compound; symmetry; system; method; remark; result; experiment
antiperovskite Ti3AlC; -; neutral C vacancy, 40-atom cell, from the pure elements; LAK; doubtful: it includes the strain energy of another functional's geometry; formation enthalpy 2.1 eV; -
Al2PAs(11-20) surface; R3m; 7.9 Å film; DFT-PBE; doubtful: it includes the strain energy of another functional's geometry; γ_surf 0.8 J m-2; -
W2Mo; Fmmm; (001) surface, 13.5 Å film; DFT-PBEsol; -; work function Φ 4.9 eV; -
VOCl; Pmmn; sheet, 1 layer; r2SCAN+D3(BJ); -; calculated bandgap energy 0.2 eV; bulk VOCl (Pmmn): band gap 2.0 eV
1T-VTe2; P-3m1; sheet, 5 layers; PBE+D3(BJ); -; cleavage energy 0.7 J m-2; -
indium monoiodide(100) surface; Cmcm; 4.7 Å film; DFT (LDA); -; IP 5.7 eV; -
β-gallium monosulfide; P6_3/mmc; two-dimensional structure, 1 layer; r2SCAN+D3(BJ); -; "mean nearest-neighbor separation 2.327 Å; vertical height h between the lowest and highest atoms 4.587 Å; a-axis length 3.575 Å"; -
BiSbTe3; R3m; two-dimensional structure, 3 layers; PBE+D3(BJ); doubtful; electron affinity χ 4.3 eV; -
Pb4SnTe5(11-20) surface; R-3m; 9.1 Å film; vdW-DF-C09; -; electron affinity χ 3.9 eV; -
MgZnCl4; P2/m; neutral Cl vacancy (next to 1 Mg and 2 Zn), 24-atom cell; PBE+D4; -; "calculated maximum bandgap in the neighbourhood of the Fermi energy 2.276 eV; calculated energy gap between occupied and unoccupied states 0.428 eV"; -
Sn3PtS8; R-3m; -; PET-OMat-S (machine-learned potential); -; average volume per atom 24 Å^3/atom; -
LiLaCdP2; Pmmm; -; PET-OMAD-S (machine-learned potential); -; compression modulus 65 GPa; -